compound; system; functional; remark; ¹⁷O quadrupolar coupling constant C_Q [MHz]
InGaZnO4 quenched into the amorphous state at 3 K ps⁻¹; O atom (bonded to 1 In, 1 Ga and 2 Zn at 1.84 to 2.20 Å), no defects, quench #5; HSE06 on r2SCAN geometries; "such values missed their lab check; a learned potential made the glass"; -2.32